DFT results

iron nickel arsenide (FeNi₅As) [P4/mmm, tetragonal], at 5 GPa
functional: PBEsol
magnetic moment: 0.67 μB per atom

Cd4S3Se [Pm]
functional: r2SCAN
hole mass (harmonic mean over directions): 0.380 m_e

intermetallic BaCaBi [P4/nmm, tetragonal], lattice fixed to that of BaCaSb
functional: r2SCAN
density of states within about 0.2 eV of the Fermi level: 1.560 states/eV per atom
elastic constant C11: 52.04 GPa
elastic constant C12: 23.00 GPa
elastic constant C13: 21.43 GPa
elastic constant C33: 63.69 GPa
elastic constant C44: -0.59 GPa

intermetallic Co₂PtNi [Amm2, orthorhombic], -1.5% equibiaxial strain in (100)
functional: PBEsol
lattice constant a: 4.141 Å
lattice constant b: 5.070 Å
lattice constant c: 8.725 Å
density: 13.48 g/cm³
mean distance to the nearest neighbour: 2.457 Å
shortest distance from Ni to its first shell of neighbours: 2.453 Å

Zr3S4SeTe [P3m1]
functional: PET-MAD-S 1.6 (machine-learned potential)
remark: doubtful: it includes the strain energy of another functional's geometry
formation energy: -1.65 eV per atom

3R-NbS2 [R3m], at 2 GPa
functional: GFN1-xTB (tight binding)
density of states within about 0.2 eV of the Fermi level: 1.343 states/eV per atom
mean Fermi velocity: 1.242 10⁵ m/s

intermetallic FeNi₅Al₂ [I4/mmm, tetragonal]
functional: r2SCAN
density: 7.459 g/cm³
mean distance to the nearest neighbour: 2.490 Å
lattice constant a: 5.131 Å
lattice constant c: 6.820 Å
mean distance from the Fe site to its 12 nearest neighbours: 2.515 Å

Si₅S₆ [C2/m, monoclinic], uniaxially strained by +1.6% along [100]
functional: HSE06
calculated band gap: 0.00 eV

ReSnTeS2Se [Cm], -3% biaxial strain in the (010) plane
functional: r2SCAN
volume: 23.6 Å³ per atom

Ta2WGe2 [P4/mbm]
functional: LDA (VWN)
density of states within about 0.2 eV of the Fermi level: 0.557 states/eV per atom

molybdenum nickel gallium carbide (Mo₄NiGaC₂) [P-6m2, hexagonal]
functional: r2SCAN
remark: doubtful: two programs disagree under PBEsol
extinction coefficient at 589 nm: 3.507

carbon dioxide [P4₂/mnm, tetragonal]
functional: HSE06+D3
calculated band gap: 8.32 eV